Simulation summary

reaction acac* → CH3C(CH)O* + CH3CO* on Mo(110), acac: acetylacetonate by harmonic transition-state theory on r²SCAN+rVV10//rev-vdW-DF2 (remark: the same calculation in rev-vdW-DF2 missed its lab check on barriers) → log10 of the forward rate constant in s⁻¹ at 200 °C 8.5, log10 of the forward rate constant in s⁻¹ at 300 °C 9.3, log10 of the forward rate constant in s⁻¹ at 400 °C 9.8, log10 of the backward rate constant in site⁻¹ s⁻¹ at 300 °C and unit coverages 3.5
step in which adsorbed CHCH2OH and adsorbed O react to give adsorbed CCH2OH and adsorbed OH on Ru(0001) by harmonic transition-state theory on r²SCAN+rVV10//rev-vdW-DF2 (remark: the same calculation in rev-vdW-DF2 missed its lab check on barriers) → log10 of the site-normalized forward rate constant in s⁻¹ at unit coverages, 200 °C -2.4, log10 of the site-normalized forward rate constant in s⁻¹ at unit coverages, 300 °C 0.4, log10 of the site-normalized forward rate constant in s⁻¹ at unit coverages, 400 °C 2.4, log10 of the backward rate constant in site⁻¹ s⁻¹ at 300 °C and unit coverages 2.2